DFT results

crystal & space group & functional & average volume per atom [Å^3/atom] \\
\hline
Ti4CdC3 & P63/mmc & DFT-r2SCAN & 13 \\
ordered Cd$_{0.5}$Zn$_{0.5}$SiAs$_2$ & I$\bar{4}$ & r²SCAN+rVV10 & 22 \\